{"formula": "Sc₂LiAl₂", "sg": "P4/mbm", "xc": "r2SCAN+rVV10", "average volume per atom [Å^3/atom]": 20.1}